Simulation summary

Compound; Space group; Method; Result
Li8Pb3; R-3m; r²SCAN+rVV10; "density 5.48 g/cm³; signed distance to the hull of all other phases (positive above) -3 meV per atom; E_coh 2.41 eV/atom; density of states at the Fermi level 0.19 per eV per atom"
ZnNiGe2O6; R3; r²SCAN+U; "density 6.23 g/cm³; signed distance to the hull of all other phases (positive above) 40 meV per atom"